Calculated properties

When trigonal SnTiS$_2$Se$_2$ (P3m1, No. 156) (at 8 GPa) is calculated with LDA, the volume is 19 Å³/atom. We ran PET-MAD-S 1.6 (machine-learned potential) on monoclinic Sc$_2$AlN$_3$ (C2/m, No. 12) (+2.25% shear strain between [010] and [100]) (remark: without LO-TO splitting) and found that its top optical phonon is 763 cm-1. When tetragonal LaZn$_4$Ag$_2$ (I4/mmm, No. 139) is calculated with vdW-DF-C09, the density of states within about 0.2 eV of the Fermi level is 0.280 states/eV per atom. We ran r2SCAN on wurtzite GaP (P6$_3$mc, No. 186) (at 1.5 GPa) and found that its lowest optical phonon at the zone centre (negative if imaginary) is 80.36 cm⁻¹, its mean electronic relative permittivity is 9.125 and its long-wavelength refractive index (mean over directions) is 3.021. In experiments on GaP (F-43m) at ambient pressure, the refractive index is 3.31 (typical value). In experiments on GaP (cubic, F-43m) at ambient pressure, the electronic permittivity is 8.8. We ran LDA on orthorhombic MgSnZn$_2$O$_4$ (Pmm2, No. 25) (remark: doubtful: it includes the strain energy of another functional's geometry) and found that its energy of formation is -1.8 eV/atom. When CsCl-type PtAl is calculated with AM05 (remark: without LO-TO splitting), the top optical phonon is 232 cm-1. We ran r2SCAN on Fe3GaSi2 (P4/mmm) and found that its lattice constant a is 2.753 Å, its lattice constant c is 8.403 Å, its density is 7.652 g/cm³, its mean distance to the nearest neighbour is 2.367 Å and its mean distance from Ga to its 14 nearest neighbours is 2.605 Å. We ran PET-MAD-S 1.6 (machine-learned potential) on monoclinic SnSi$_6$C (Pm, No. 6) and found that its volume is 19 Å³/atom. When rhombohedral ordered Mg$_{0.75}$Cd$_{0.25}$Te$_{0.25}$S$_{0.75}$ (R3m, No. 160) (-1% uniaxial strain along [11-20]) is calculated with PBEsol, the static permittivity is 8. When La4Au2Zn5Ag (Fmm2) is calculated with r2SCAN, the volume is 23 Å³/atom. When cubic Mg$_2$AuIn (Fm$\bar{3}$m, No. 225) is calculated with r²SCAN+SOC, the volume is 19 Å³/atom. When tetragonal VNbCN (P4/nmm, No. 129) is calculated with HSE06 (remark: doubtful: it includes the strain energy of another functional's geometry), the energy of formation is -0.8 eV/atom. When cubic Fr$_2$NaTlF$_6$ (Fm$\bar{3}$m, No. 225) is calculated with LDA+SOC (remark: without LO-TO splitting), the top optical phonon is 458 cm-1. We ran MACE-MPA-0+D3(BJ) (machine-learned potential) on La2Hf2O7 (C2/m) and found that its bulk modulus is 92 GPa. We ran PET-MAD-S 1.6 (machine-learned potential) on LiAgAl2S4 (I-4) and found that its elastic constant C44 is 30.73 GPa, its Poisson's ratio (Hill average) is 0.322, its longitudinal speed of sound in a polycrystal is 5.291 km/s, its transverse speed of sound in a polycrystal is 2.709 km/s and its elastic Debye temperature is 329.6 K. We ran vdW-DF-C09 on rhombohedral NaInSeTe (R3m, No. 160) and found that its mean electron mass is 0.11 m_e.